First-principles data

elemental silicon, Ge(Si)-V(Si), N↑ − N↓ equivalent to 1 μB at q = +1 and 0 μB at q = 0 | DD-r2SCAN (remark: the spin is unsure; a lower electronic state was found; such values missed their lab check) | effective phonon energy (charge +1, along the +1/0 configuration coordinate): 14 meV | relaxation energy (charge 0, from the geometry of charge +1): 0.47 eV | Huang Rhys factor (charge 0, from the geometry of charge +1): 36 | effective phonon energy (charge 0, along the +1/0 configuration coordinate): 13 meV
amorphous InGaZnO4 of low density (5.24 g/cm³), O atom (bonded to 2 Ga and 1 Zn at 1.80 to 1.95 Å), defect-free, quenched sample 2 | r2SCAN with semicore states (remark: such values missed their lab check; a learned potential made the glass) | quadrupole coupling C_Q of ¹⁷O: 5.00 MHz
beta-trisilicon tetranitride (P6₃/m, #176), point defect Cᵢ, charge -1, spin 1/2, about Cs symmetry, nucleus: N with 3 Si at 1.69 to 1.78 Å, 2.48 Å from the atom with the most spin, mean of 2 alike | r2SCAN on HSE06 geometries (remark: in a test radical the isotropic part was over 25% off the all-electron value) | isotropic ¹⁴N hyperfine coupling a: 2.52 MHz | axial ¹⁴N hyperfine coupling b (A∥ = a + 2b): 2.28 MHz
α-quartz SiO2 (P3221), C on O's site next to C on Si's site, charge +1, spin 1/2, about C1 symmetry, nucleus: Si with 4 O at 1.59 to 1.70 Å, 4.01 Å from the atom with the most spin | DD-PBE0 on HSE06 geometries | net spin on the atom (in its Voronoi cell): 0.003 electrons
pristine Ru(0001), reaction Ti(NMe2)4 → Ti(NMe2)3* + NMe2* (Ti(NMe2)4 = tetrakis(dimethylamido)titanium) at a full inhibitor layer of bis(dimethylamino)dimethylsilane (bound by SiMe2(NMe2)2 → SiC6H17N2* + ½ H2; 1.9 per nm²), less one molecule per cell,, 1.57 nm² supercell | r2SCAN+rVV10 (remark: not checked against measurements; the inhibitors move aside, over an unknown barrier) | reaction energy (from the separated reactants to the adsorbed products): -1.72 eV
zinc-blende cadmium(II) sulfide, point defect W(Cd) | r2SCAN with HSE06 band edges (remark: spin-orbit coupling matters here, and is left out; less sure for a partly filled d or f shell; an unsure finite-size correction; a charge may not be stable) | transition level above valence band (+3/+2): 0.34 eV | transition level below conduction band (+3/+2): 1.76 eV
4-atom Rh cluster on the Ir(111) surface, without surface reaction | RPBE (remark: the same calculation in r2SCAN+rVV10 missed its lab check; a larger cell may hold a lower, longer shape) | energy of the heaped or upright form less the flat-lying form: 0.91 eV
OH-terminated amorphous TiO₂ (4.1 OH nm⁻²), reaction O-H* + Ru(EtCp)2 → O-Ru(EtCp)* + EtCpH (Ru(EtCp)2 = bis(ethylcyclopentadienyl)ruthenium) at a full inhibitor layer of (dimethylamino)trimethylsilane (bound by SiMe3(NMe2) + H* → SiC3H9* + C2H7N; 3.4 per nm²), less one molecule per cell,, 1.46 nm² surface unit cell, gas-phase pressure of 10 Pa | transition-state theory on rev-vdW-DF2//r2SCAN+rVV10 (remark: not checked against measurements; one patch of a glass that a learned potential made; with estimated vibrations) | log10 of the net rate per site in s⁻¹, ignoring competing reactions (150 °C): -16.4 | log10 of the net rate per site in s⁻¹, ignoring competing reactions (250 °C): -13.6 | log10 of the net rate per site in s⁻¹, ignoring competing reactions (350 °C): -11.7